{"compound": "BaTaRhO6", "space_group": "P312", "system": "Cl substituting for O, 5.56% Cl", "method": "GGA-PBEsol", "net spin magnetisation per cell [μB]": 5, "maximum site-projected spin moment [μB]": 0.853}